Simulation summary

r2SCAN run on ZrMn6Ge6 (space group P6/mmm), As at infinite dilution (remark: it replaces Ge) finished: heat of solution ΔH_sol at the solubility limit = 0.59 eV, volume change ΔV = 1.4 Å³ per solute atom, μ_solute = 0.1 μ_B
r2SCAN run on Ni3Sn4 (space group C2/m), Cu at infinite dilution (remark: it replaces Ni) finished: heat of solution ΔH_sol at the solubility limit = 0.14 eV, volume change ΔV = 3.2 Å³ per solute atom
r2SCAN run on FeNi3 (space group I4/mmm), Si at infinite dilution (remark: it replaces Fe) finished: heat of solution ΔH_sol at the solubility limit = 0.75 eV, volume change ΔV = -1.5 Å³ per solute atom
r2SCAN run on Zr5Te4 (space group I4/m), Fe at infinite dilution (remark: it replaces Zr) finished: heat of solution ΔH_sol at the solubility limit = 1.16 eV, volume change ΔV = -8.0 Å³ per solute atom, μ_solute = 2.8 μ_B
r2SCAN run on D019 Mn3Ga, W at infinite dilution (remark: it replaces Mn) finished: heat of solution ΔH_sol at the solubility limit = 0.59 eV, volume change ΔV = 0.2 Å³ per solute atom, μ_solute = -0.9 μ_B
r2SCAN run on rhodium monotelluride (space group P63/mmc), Al at infinite dilution (remark: it replaces Te) finished: heat of solution ΔH_sol at the solubility limit = 0.83 eV, volume change ΔV = -8.3 Å³ per solute atom
r2SCAN run on tantalum(III) nitride (space group P-62m), W at infinite dilution (remark: it replaces Ta) finished: heat of solution ΔH_sol at the solubility limit = 0.31 eV, volume change ΔV = -0.9 Å³ per solute atom
r2SCAN run on rock-salt HfN (space group Fm-3m), dilute P solute (remark: it replaces N) finished: heat of solution ΔH_sol at the solubility limit = 2.64 eV, volume change ΔV = 12.0 Å³ per solute atom
r2SCAN run on Sr2CoScAsO3 (space group P4/nmm), Al at infinite dilution (remark: it replaces Sc) finished: heat of solution ΔH_sol at the solubility limit = -0.07 eV, volume change ΔV = -12.0 Å³ per solute atom
r2SCAN run on L10 iron palladium, Co at infinite dilution (remark: it replaces Fe) finished: heat of solution ΔH_sol at the solubility limit = 0.65 eV, volume change ΔV = -0.7 Å³ per solute atom, μ_solute = 2.1 μ_B
r2SCAN run on cementite-type Cr3C, Al at infinite dilution (remark: it replaces Cr) finished: heat of solution ΔH_sol at the solubility limit = 0.51 eV, volume change ΔV = 1.4 Å³ per solute atom
r2SCAN run on GdFeO3-type monostrontium ruthenate, Cr at infinite dilution (remark: it replaces Ru) finished: heat of solution ΔH_sol at the solubility limit = 0.13 eV, volume change ΔV = -3.6 Å³ per solute atom, μ_solute = -2.2 μ_B